Simulation summary

When a Ga atom (bonded to 1 O at 1.89 Å and 3 N at 1.93 to 1.95 Å; bonded to the added O; 0.9 Å into the GaN from the interface at the Ga face (0001) of GaN) at a Ga dangling bond (backed by three N) with added OH (charge 0; 0.2 Å into the amorphous Al2SiO5 from the interface at the Ga face (0001) of GaN) in a stack of (0001) GaN capped with Al2SiO5 is calculated with HSE06 ΔSCF (remark: atoms' shifts narrowly missed their lab check; one small model of the interface), the EB(Ga 2p, with defect) − EB(Ga 2p, same atom without defect) is 0.71 eV.
When a Ga atom (with a share of the trapped electrons; neighbours O at 1.88, 1.93 and 1.94 Å; nearest metal Zn at 2.40 Å; 1.53 Å from the defect) at an O vacancy with one H 3.6 Å away (charge -1; as H on metal; the missing O was bonded to 2 In and 1 Zn; the metals nearest to the vacant site are Zn at 1.4 Å, Ga at 1.5 Å, In at 2.4 Å, Zn at 2.9 Å and Zn at 3.5 Å) in a-InGaZnO4 cooled at a rate of 3 × 10¹² K/s is calculated with HSE06 ΔSCF on r²SCAN geometries (remark: not checked against measurements; a learned potential made the glass; metals trap two of the electrons, and in HSE06 such forms are almost never as stable as charge +1; without the cell's charged background, about 0.2 eV higher per unit of positive charge), the core-electron binding energy shift ΔCEBE of Ga 2p from the Ga mean in the defect-free film is -0.41 eV.